mBEEF run on orthorhombic Ca2IrRhGe4 (Amm2, orthorhombic), Bi on the Ge site (next to 1 Ge, 2 Ir and 1 Rh), 1 in 16 finished: density of states within about 0.4 eV of the Fermi energy = 0.412 states/eV per atom
r2SCAN run on InGa4Te7 (Pmn21), Si substituting for Ga (site 2 of 2), 1 in 8 finished: substitutional energy = 0.66 eV
r2SCAN+rVV10 run on hexagonal BaFe2H6 (P6/mmm, hexagonal), (10-11)-oriented surface, 6.2 Å film finished: CBM depth below vacuum = 3.32 eV
BLYP run on rhombohedral Sc4IrCoNi2 (R-3m, rhombohedral), (11-20)-oriented surface, 6.6 Å film finished: work function = 3.02 eV
vdW-DF2 run on monoclinic Nb4IrPd3Si4 (Pm, monoclinic) finished: density of states within about 0.4 eV of the Fermi energy = 0.533 states/eV per atom
LDA run on tetragonal RhNi (I41/amd, tetragonal), (100)-oriented surface, 7.2 Å film finished: work function = 5.43 eV
HSE03+SOC run on tetragonal WMoAl2 (P4mm, tetragonal), (110)-oriented surface, 11.4 Å film finished: density of states within about 0.2 eV of the Fermi energy = 0.376 states/eV per atom
HSE06 run on tetragonal V4MoIr5 (P4/mmm, tetragonal), (101)-oriented surface, 8.1 Å film finished: work function = 4.37 eV
optB86b-vdW run on Pu (Fddd), (010) surface, 9.7 Å film finished: work function = 3.43 eV
HISS+SOC run on orthorhombic NaSr3Sb2H (Immm, orthorhombic) finished: electron effective mass = 0.62 mₑ
rev-vdW-DF2 run on orthorhombic Hf3Zr2Mn (Cmmm, orthorhombic) (remark: doubtful: it includes the strain energy of another functional's geometry) finished: formation energy = -0.06 eV atom⁻¹
PBEsol run on hexagonal CaAu2In (P63/mmc, hexagonal), Zn on the In site, 1 in 8 finished: density of states within about 0.4 eV of the Fermi energy = 0.392 states/eV per atom
rev-vdW-DF2 run on monoclinic Hf4S2Se5Te (Pm, monoclinic), neutral Te monovacancy, 48-atom cell (remark: doubtful) finished: net spin magnetic moment per cell = 0.092 Bohr magnetons
r2SCAN run on cubic Ni3In (Pm-3m, cubic), (311)-oriented surface, 6.7 Å film finished: magnetic moment per atom = 0.30 μ_B/atom
PBEsol run on TaNb3C2 (Pmn21), (010) surface, 10.9 Å film finished: work function = 3.38 eV
r2SCAN+rVV10 run on tetragonal AgAlSnSe4 (I-4, tetragonal), Te on the Se site, 1 in 20 finished: calculated maximum gap around the Fermi energy = 1.463 eV, calculated E_LUMO − E_HOMO = 1.463 eV; vs expt.: undoped AgAlSnSe4 (tetragonal): band gap 1.85 eV
PBEsol run on NbMnRu2 (P4/mmm), neutral Ru-on-Nb antisite, 32-atom cell (remark: doubtful) finished: density of states within about 0.4 eV of the Fermi energy = 0.801 states/eV per atom, electron spin polarization in an energy window around EF = 19.87 %, net spin magnetic moment per cell = 27.95 Bohr magnetons, highest spin moment of any atom = 3.283 Bohr magnetons
r2SCAN run on K4Y2Sb2Se7I (Cm), far pair (remark: doubtful) finished: E_int of the pair (< 0 for attraction) = -0.691 eV
MS2 run on A15 Cr3Ir finished: density of states within about 0.4 eV of the Fermi energy = 1.299 states/eV per atom
optB88-vdW run on rhombohedral Pd3AuSb8 (R-3, rhombohedral), (0001)-oriented surface, 11.3 Å film finished: calculated energy gap = 0.00 eV
LDA run on L12-ordered Fe3Pt finished: magnetic moment per atom = 2.05 μ_B/atom; vs expt.: saturation moment per atom 2.2 μB (Cu3Au (L1_2) type, ordered, extrapolated to 0 K, magnetization)
PET-OMat-S (machine-learned potential) run on tetragonal Fe3Co2Pt7Ni2 (P4/mmm, tetragonal) finished: modulus of rigidity (Hill average) = 89.08 GPa, Hill Young's modulus EH = 226.9 GPa, single-crystal elastic constant C11 = 322.2 GPa, single-crystal elastic constant C12 = 52.53 GPa, single-crystal elastic constant C13 = 125.3 GPa, single-crystal elastic constant C33 = 254.2 GPa
r2SCAN run on hexagonal RbLuO2 (P63/mmc, hexagonal), neutral Li interstitial defect, 32-atom cell, from the pure elements finished: formation enthalpy = 2.62 eV
PBEsol run on rhombohedral KO3Br (R3m, rhombohedral), (11-20)-oriented surface, 5.9 Å film finished: ionization energy = 6.68 eV
PBEsol run on tetragonal SnAs (I4mm, tetragonal), (100)-oriented surface, 9.9 Å film finished: calculated energy gap = 0.00 eV
MS0 run on HfZrMoO6 (Cm) (remark: doubtful: it includes the strain energy of another functional's geometry) finished: formation energy = -3.04 eV atom⁻¹
r2SCAN run on tetragonal Sc4GeS3 (I4/mmm, tetragonal), (100)-oriented surface, 5.2 Å film finished: average nearest-neighbor distance ⟨dNN⟩ = 2.596 Å, slab thickness between the outermost nuclei = 3.343 Å, separation of the closest pair of atoms = 2.562 Å
r2SCAN run on hexagonal Mg3PdAl3SnGe (P-6, hexagonal) finished: density of states within about 0.4 eV of the Fermi energy = 0.210 states/eV per atom, ΔE_mix vs. P-62m Mg3PdAl3Ge2 and P-62m Mg3PdAl3Sn2 = 9.339 meV per atom
PBEsol run on orthorhombic Fe5AgPt3Ni (Pmm2, orthorhombic) finished: magnetic moment per atom = 1.57 μ_B/atom
optB88-vdW run on tetragonal Ba2AgSbO6 (I4/m, tetragonal), neutral Sb monovacancy, 50-atom cell finished: calculated E_LUMO − E_HOMO = 0.000 eV
TPSS run on hexagonal Ti5Ge3 (P63/mcm, hexagonal) finished: density of states within about 0.4 eV of the Fermi energy = 0.740 states/eV per atom
PBEsol run on TaWS3Te, Sb on the Te site in a sheet, 1 in 6 finished: density of states within about 0.4 eV of the Fermi energy = 0.486 states/eV per atom